Computed values

3C-SiC (F-43m), Mo on C's site, charge +2, Mo relaxed off the site, no free-carrier scattering, 1e20 defects/cm³ | PBEsol (partly with r²SCAN force constants) + T-matrix and Boltzmann transport (remark: the same calculation in r2SCAN missed its lab check on dopants that give free carriers; the defect's scattering is probably a little low; from a small supercell, whose images affect the defect strongly) | mean phonon-defect scattering rate from the force-constant change alone (2 THz): 0.52 ns⁻¹ | mean phonon-defect scattering rate from the force-constant change alone (3 THz): 4.0 ns⁻¹ | mean phonon-defect scattering rate from the force-constant change alone (4 THz): 35 ns⁻¹ | mean phonon-defect scattering rate from the force-constant change alone (6 THz): 130 ns⁻¹ | mean phonon-defect scattering rate from the force-constant change alone (8 THz): 170 ns⁻¹ | mean phonon-defect scattering rate from the force-constant change alone (12 THz): 140 ns⁻¹